2H-MoSe₂:As (P63/mmc, [As] = 5.0×10²⁰ cm⁻³, 1.56% of Se sites), layered bulk, periodic dopants (q = 0), undoped r2SCAN+rVV10 cell, w/o SOC by LAK on r2SCAN+rVV10 geometries (remark: not checked against measurements) → energy of the conduction valley at 0.25 of the way from K to H relative to the band edge (undoped host) 0.172 eV, change on doping in the energy of the conduction valley at 0.25 of the way from K to H relative to the band edge -0.001 eV, depth of the valence valley at K below the valence band edge (undoped host) 0.315 eV, change on doping in the depth of the valence valley at K below the valence band edge -0.025 eV
As-doped 2H-WS₂ (P63/mmc, 6.25% of S sites substituted, 2.3×10²¹ cm⁻³), layered bulk, periodic dopants (q = 0), undoped r2SCAN+rVV10 cell, w/o SOC by LAK on r2SCAN+rVV10 geometries (remark: not checked against measurements) → energy of the conduction valley at 0.25 of the way from K to H relative to the band edge (undoped host) 0.162 eV
Ta-doped 2H-WS₂ (P63/mmc, 12.5% of W sites substituted, 2.3×10²¹ cm⁻³), layered bulk, periodic dopants (q = 0), undoped r2SCAN+rVV10 cell, w/o SOC by r2SCAN on r2SCAN+rVV10 geometries (remark: not checked against measurements) → energy of the conduction valley at 0.25 of the way from K to H relative to the band edge (undoped host) 0.168 eV
Br-doped 2H-MoSe₂ (P63/mmc, 6.25% of Se sites substituted, 2.0×10²¹ cm⁻³), layered bulk, periodic dopants (q = 0), undoped r2SCAN+rVV10 cell, w/o SOC by TASK on r2SCAN+rVV10 geometries (remark: not checked against measurements; its carriers are neither clearly free nor bound) → energy of the conduction valley at 0.25 of the way from K to H relative to the band edge (undoped host) 0.032 eV, depth of the valence valley at K below the valence band edge (undoped host) 0.330 eV, change on doping in the depth of the valence valley at K below the valence band edge -0.038 eV
Br-doped 2H-WS₂ (P63/mmc, 6.25% of S sites substituted, 2.3×10²¹ cm⁻³), layered bulk, periodic dopants (q = 0), undoped r2SCAN+rVV10 cell, w/o SOC by r2SCAN on r2SCAN+rVV10 geometries (remark: not checked against measurements) → energy of the conduction valley at 0.25 of the way from K to H relative to the band edge (undoped host) 0.168 eV, change on doping in the energy of the conduction valley at 0.25 of the way from K to H relative to the band edge 0.261 eV
2H-WS2 (P63/mmc) with P on 2.08% of the S sites (7.7×10²⁰ cm⁻³), bulk layered crystal, periodic array of neutral dopants, at the undoped r2SCAN+rVV10 lattice, no spin-orbit coupling by TASK on r2SCAN+rVV10 geometries (remark: not checked against measurements) → energy of the conduction valley at 0.25 of the way from K to H relative to the band edge (undoped host) 0.022 eV, change on doping in the energy of the conduction valley at 0.25 of the way from K to H relative to the band edge 0.010 eV
2H-MoSe2 (P63/mmc) with P on 1.56% of the Se sites (5.0×10²⁰ cm⁻³), bulk layered crystal, periodic array of neutral dopants, at the undoped r2SCAN+rVV10 lattice, no spin-orbit coupling by TASK on r2SCAN+rVV10 geometries (remark: not checked against measurements) → energy of the conduction valley at 0.25 of the way from K to H relative to the band edge (undoped host) 0.033 eV, change on doping in the energy of the conduction valley at 0.25 of the way from K to H relative to the band edge -0.015 eV, depth of the valence valley at K below the valence band edge (undoped host) 0.330 eV, change on doping in the depth of the valence valley at K below the valence band edge 0.031 eV
2H-WS₂:V (P63/mmc, [V] = 7.7×10²⁰ cm⁻³, 4.17% of W sites), layered bulk, periodic dopants (q = 0), undoped r2SCAN+rVV10 cell, w/o SOC by LAK on r2SCAN+rVV10 geometries (remark: not checked against measurements) → energy of the conduction valley at 0.25 of the way from K to H relative to the band edge (undoped host) 0.163 eV, change on doping in the energy of the conduction valley at 0.25 of the way from K to H relative to the band edge -0.034 eV
V-doped 2H-MoSe₂ (P63/mmc, 12.5% of Mo sites substituted, 2.0×10²¹ cm⁻³), layered bulk, periodic dopants (q = 0), undoped r2SCAN+rVV10 cell, w/o SOC by r2SCAN on r2SCAN+rVV10 geometries (remark: not checked against measurements) → energy of the conduction valley at 0.25 of the way from K to H relative to the band edge (undoped host) 0.179 eV, change on doping in the energy of the conduction valley at 0.25 of the way from K to H relative to the band edge -0.057 eV, depth of the valence valley at K below the valence band edge (undoped host) 0.323 eV, change on doping in the depth of the valence valley at K below the valence band edge 0.067 eV
2H-WS₂:P (P63/mmc, [P] = 5.7×10²⁰ cm⁻³, 1.56% of S sites), layered bulk, periodic dopants (q = 0), undoped r2SCAN+rVV10 cell, w/o SOC by HSE06 on r2SCAN+rVV10 geometries (remark: not checked against measurements) → energy of the conduction valley at 0.25 of the way from K to H relative to the band edge (undoped host) 0.119 eV, change on doping in the energy of the conduction valley at 0.25 of the way from K to H relative to the band edge 0.000 eV
Re-doped 2H-MoSe₂ (P63/mmc, 12.5% of Mo sites substituted, 2.0×10²¹ cm⁻³), layered bulk, periodic dopants (q = 0), undoped r2SCAN+rVV10 cell, w/o SOC by TASK on r2SCAN+rVV10 geometries (remark: not checked against measurements) → energy of the conduction valley at 0.25 of the way from K to H relative to the band edge (undoped host) 0.032 eV, depth of the valence valley at K below the valence band edge (undoped host) 0.330 eV, change on doping in the depth of the valence valley at K below the valence band edge -0.003 eV
2H-WS₂:As (P63/mmc, [As] = 3.7×10²⁰ cm⁻³, 1% of S sites), layered bulk, periodic dopants (q = 0), undoped r2SCAN+rVV10 cell, w/o SOC by LAK on r2SCAN+rVV10 geometries (remark: not checked against measurements) → energy of the conduction valley at 0.25 of the way from K to H relative to the band edge (undoped host) 0.163 eV, change on doping in the energy of the conduction valley at 0.25 of the way from K to H relative to the band edge 0.006 eV